Computed values

ε-tricopper antimonide (Pmmn) by DFT-r2SCAN -> formation enthalpy 0.10 eV per atom; vs expt.: Cu3Sb (phase not stated): formation enthalpy = -2.5 kcal/mol (298 K)
Mg3ZnO4 (Pm-3m) by r²SCAN+rVV10 -> formation enthalpy -2.67 eV per atom
Ac2HPO2 (Cm) by r²SCAN+D4 -> formation enthalpy -2.50 eV per atom
Ag2HgSiSe3S (Cm) by r²SCAN+rVV10 -> formation enthalpy -0.32 eV per atom
scandium oxyfluoride (ScOF) (P-6m2) by DFT-r2SCAN -> formation enthalpy -3.86 eV per atom
Zn7CoTe8 (P-4m2) by r²SCAN+rVV10 -> formation enthalpy -0.46 eV per atom
Mg3TaON3 (R3m) by DFT-r2SCAN -> formation enthalpy -1.70 eV per atom
Sc2ZrAs2Se (Immm) by r²SCAN+rVV10 -> formation enthalpy -1.59 eV per atom
Cu3TiTa3O11 (R-3c) by r²SCAN+U -> formation enthalpy -2.54 eV per atom
Na5Ca4(AsO4)4F (I-4) by DFT-r2SCAN -> formation enthalpy -2.32 eV per atom
NaTaWSi4O14 (Pc) by DFT-r2SCAN -> formation enthalpy -2.83 eV per atom
Re2AlSi2 (I4/mmm) by vdW-DF-cx -> formation enthalpy -0.39 eV per atom
Li4Zr3S8 (R-3m) by DFT-r2SCAN -> formation enthalpy -1.71 eV per atom
RuPtSb6 (C2/m) by r²SCAN+rVV10 -> formation enthalpy -0.34 eV per atom
TiNb6MoC8 (Fm-3m) by DFT-r2SCAN -> formation enthalpy -0.60 eV per atom
BaCo2(PO4)2 (R-3) by r²SCAN+U -> formation enthalpy -2.46 eV per atom